Calculated properties

Compound & Case & Theory & Breaking Pt–O bond length [Å] & Mayer bond order of the scissile platinum–oxygen bond & Breaking H–O bond length [Å] & Mayer bond order of the scissile hydrogen–oxygen bond & Forming Pt–O bond length [Å] & Mayer bond order of the developing platinum–oxygen bond \\
\hline
the transition state of the gas-phase protolysis Pt(acac)2 + H2O2 → Pt(acac)(OOH) + Hacac & singlet path; Hacac: acetylacetone (enol), acac: acetylacetonate & ωB97X-D3(BJ) & 2.00 & 0.59 & 1.13 & 0.63 & 2.02 & 0.62 \\